DFT results

crystal  space group  theory  total magnetic moment per atom [μB per atom]
Ru₄Sc₃Y₂  I4/mmm  r2SCAN  0.00
BaB6  Pm-3m  r2SCAN+rVV10  0.00
ZnRuThH₂  P6₃/mmc  PBEsol  0.00
Ta₂HfCa₂Tl₂O₁₀  P2₁/c  r2SCAN  0.00
SnPbCs₄Ge₂  I-4  r2SCAN+rVV10  0.00
CdZnS2  Pmn21  r2SCAN+rVV10  0.00
Fe2TiSi  Fm-3m  r2SCAN  0.00
monoclinic Cu₂SiS₃  Cc  r2SCAN  0.00